First-principles data

Within HSE06, the cadmium fluoride CdF2 in P-62m is found to have a magnetic moment per atom of 0.00 Bohr magnetons per atom.

the Hf-Ir-Pd-Al compound Hf3Ir2PdAl3 in P-62m was studied in r2SCAN, where its magnetic moment per atom equals 0.00 Bohr magnetons per atom.

CsNa3SiO4 in C2/c was studied in r2SCAN, where its magnetic moment per atom equals 0.00 Bohr magnetons per atom.

the rubidium copper cobalt fluoride RbCuCoF7 in Pc was studied in r2SCAN+U, where its magnetic moment per atom equals 0.00 Bohr magnetons per atom.

the Na-Mg-Hg-Tl compound Na2MgHg3Tl3 in P6_3/mcm was studied in r2SCAN, where its magnetic moment per atom equals 0.00 Bohr magnetons per atom.

NaCl-type YAs was studied in HSE06, where its magnetic moment per atom equals 0.00 Bohr magnetons per atom.

Within r2SCAN+D4, the vanadium bromide VBr5 in Pmmn is found to have a magnetic moment per atom of 0.00 Bohr magnetons per atom.

Within r2SCAN, the Ca-Au compound CaAu8 in P-31m is found to have a magnetic moment per atom of 0.00 Bohr magnetons per atom.

the potassium chromium hydride K3CrH5 in P4/mmm was studied in r2SCAN, where its magnetic moment per atom equals 0.00 Bohr magnetons per atom.

Within r2SCAN0, AlBO3 in P2_1/c is found to have a magnetic moment per atom of 0.00 Bohr magnetons per atom.

ZrWC2 in P63/mmc was studied in r2SCAN, where its magnetic moment per atom equals 0.00 Bohr magnetons per atom.

Within r2SCAN+U, the silver manganese fluoride Ag3Mn2F7 in I4/mmm is found to have a magnetic moment per atom of 0.00 Bohr magnetons per atom.